Simulation summary

NaLiNb2O6 (R3) by DFT-PBEsol -> static dielectric constant 20
cadmium metaborate (CdB2O4) (Cccm), +0.8% uniaxial strain along [100] by DFT (r2SCAN) -> static dielectric constant 10